DFT results

r2SCAN gives Pt₅Cu [C2/m] an incompressibility of 253 GPa.
r2SCAN+rVV10 shifted to the HSE06 gap predicts that SrGdAgSe2S [Cmcm] has a calculated offset of the absorption onset above the band gap of 0.44 eV, an E_onset (direct absorption, α = 10/μm) of 3.20 eV, an absorption coefficient at 589 nm from direct transitions of 0.00 per μm and an ideal solar cell efficiency η (thickness L = 0.5 μm, direct absorption) of 7.0 %.
r2SCAN+U predicts that Ra2YbPuO6 [Fm-3m] has a magnetic moment of 0.00 Bohr magnetons per atom.
r2SCAN gives Sc₂Mg₃Ru [P4/mmm] a CIELAB lightness L* of 85, a CIELAB red-green coordinate a* of 0.00, a b* coordinate in CIELAB colour space of 5 and a chroma (C*ab) of 5.
r2SCAN+rVV10 gives C₁₆H₁₆O₆ [P1̄] an avg. Bader vol. (C) of 9.2 Å3, an avg. Bader vol. (H) of 6.2 Å3 and an avg. Bader vol. (O) of 14.4 Å3.
r2SCAN predicts that CdAsO₂F [P2₁/m] has a cadmium electric field gradient (Vzz) of 8.59 ×10²¹ V/m², an asymmetry parameter of the electric field gradient at Cd of 0.35, an arsenic electric field gradient (Vzz) of -28.4 ×10²¹ V/m², an asymmetry parameter of the electric field gradient at As of 0.58, a size of the As NMR quadrupolar coupling CQ of 214 MHz and a highest As NQR frequency of 113 MHz.
r2SCAN predicts that ZrRu₆P₄ [P6̄m2] has a minimum Ru–P interatomic distance of 2.28 Å and a minimum Zr–P interatomic distance of 2.91 Å.
r2SCAN gives Y₆Si₂AsSe₃ [C2/m] an absorptive part of the interband relative permittivity at 0.5 eV of 0.50, an absorptive part of the interband relative permittivity at 0.75 eV of 1.2, an absorptive part of the interband relative permittivity at 1 eV of 3.1, an absorptive part of the interband relative permittivity at 1.25 eV of 7.1, an absorptive part of the interband relative permittivity at 1.5 eV of 10 and an absorptive part of the interband relative permittivity at 2 eV of 8.8.